Calculated properties

compound  method  remark  site-to-site spread (1σ) in the energy of an OH group next to two trapped electrons, referenced to the hydride, for charge state -1 [eV]
H_i defect in amorphous In-Ga-Sn oxide, cation ratio In:Ga:Sn = 4:1:1  r2SCAN meta-GGA  a learned potential made the glass; not checked against measurements; some of its traps are shallow in r2SCAN, and may ionise in a larger cell  0.46